Computed values

trigonal Ga3NPSb (P3m1, #156) (under an applied pressure of 6 GPa) was studied in HSEsol (remark: doubtful), where its DOS near E_F (about ±0.2 eV) equals 0.080 states/eV per atom.
Within PBEsol, tetragonal AgCd2Se4Tl (I-42m, #121) is found to have a formation enthalpy of -0.4 eV atom⁻¹.
Within PBEsol, monoclinic Cr5Ti (C2/m, #12) (-0.8% equibiaxial strain in (010)) is found to have an atomic volume of 12 Å3/atom.
Within PBEsol, orthorhombic ordered AlAs0.6Sb0.4 (Imm2, #44) is found to have a hole conductivity effective mass (directional harmonic mean) of 0.307 m0, a G_H of 34.37 GPa, a Hill-averaged Young's modulus of 87.33 GPa, a VRH Poisson's ratio of 0.270 and an empirically estimated Vickers hardness of 5.190 GPa.
Within LDA, FeB-type titanium monosilicide (Pnma, #62) is found to have a DOS near E_F (about ±0.2 eV) of 0.316 states/eV per atom.
Within r2SCAN, orthorhombic Al2N3Sc (Cmc21, #36) is found to have a lowest zone-centre optic mode frequency (negative when imaginary) of 115.7 cm-1, a lattice thermal conductivity at 300 K, averaged over x, y and z of 64.05 W/(m·K) and an average lattice thermal conductivity of the isotopically pure crystal at 300 K of 64.08 W/(m·K).
monoclinic CN3V2Zr2 (Pm, #6) was studied in PBEsol, where its theoretical energy gap equals 0.0 eV.
Within MACE-MPA-0 (machine-learned potential), hexagonal Cu2Ga3La (P6/mmm, #191) is found to have a lowest zone-centre optic mode frequency (negative when imaginary) of 56.99 cm-1.
Within HSE03, monoclinic Co7NiTi4 (P2/m, #10) (under an applied pressure of 5 GPa) is found to have a theoretical energy gap of 0.0 eV.
Within GAM, rhombohedral Al2GaIn2Sb5 (R3m, #160) (under an applied pressure of 1 GPa) is found to have a lowest zone-centre optic mode frequency (negative when imaginary) of 25.76 cm-1.
Within HSE12, La2NiC2 (I4/mmm) is found to have a DOS near E_F (about ±0.2 eV) of 0.519 states/eV per atom.
tetragonal AgCu2Mg (I-4m2, #119) was studied in EAM (force field), where its atomic volume equals 16 Å3/atom.